First-principles data

Compound & Space group & System & Theory & Result \\
\hline
ZrCl$_4$ & I4$_1$/amd & - & r2SCAN, of the electrons alone, at long wavelengths & birefringence 0.178; refractive index 2.145 \\
RuLa$_2$I$_2$ & P$\bar{3}$m1 & - & r2SCAN+rVV10 & net magnetic moment 0.0 μB/atom \\
Ni$_2$Mn$_2$LiP$_{12}$ & Cm & spin polarisation off & r2SCAN meta-GGA & calculated band gap 0.0 eV \\
FeOCl-type ZrNCl & - & - & r2SCAN+rVV10 & lowest optical vibration 81 cm⁻¹; highest vibration at Γ, with the longitudinal shift 726 cm⁻¹ \\
RuSrB & P4/nmm & - & r2SCAN+rVV10 & formation energy -0.3 eV/atom \\
Li2TiS3 & C2/m & - & r2SCAN+D4 & calculated Kane energy of the transition across the least direct gap 0.00 eV \\
Mo$_3$TiB$_4$ & Amm2 & - & PBEsol, quasi-harmonic to first order & mean linear thermal expansion from 300 to 1000 K by PBEsol 6.6 10⁻⁶/K; mean linear thermal expansion at 300 K by PBEsol 5.3 10⁻⁶/K; mean Grüneisen parameter at 300 K by PBEsol 1.58; thermal pressure coefficient at 300 K by PBEsol 4.72 MPa/K \\
Ni$_4$Ba$_3$P$_4$H$_2$ & P4/mmm & - & r2SCAN meta-GGA & ratio of the middle to the lowest plasma frequency 16.3 \\
KSbO3 & R-3 & - & r2SCAN meta-GGA & net magnetic moment 0.0 μB/atom \\
ZnLiCsS$_2$ & I$\bar{4}$m2 & - & HSE06 hybrid DFT & calculated band gap 3.9 eV \\
Hf4In3C2Cl2 & P-3m1 & - & r2SCAN+rVV10 & volume 19 Å³/atom \\
Zr$_2$SiSb$_3$ & P$\bar{4}$m2 & - & r2SCAN meta-GGA & formation energy -0.6 eV/atom \\